Simulation summary

monoclinic Cd$_4$Mg$_2$S$_2$Te$_3$Se (C2)
functional: r²SCAN
remark: doubtful: the cell and its end members may not have kept one structure
mixing energy relative to MgCd$_2$SSe$_2$ and MgCd$_2$STe$_2$ in the Immm structure: 5.603 meV/atom